Calculations on a Mn-for-vanadium substitution in L12 Rh3V (substitution level 1/8) with r²SCAN yield a length of lattice vector a of 3.779 Å, a mean distance between the dopant and its 12 nearest neighbours of 2.706 Å and an atomic volume change ΔΩ/Ω0 of 0.373 %. With EAM (force field), we obtain for the Al5CuNi2Ti2 (100) surface (P4/mbm, #127) (4.3-Å-thick slab) a specific surface energy of 1.3 J m-2.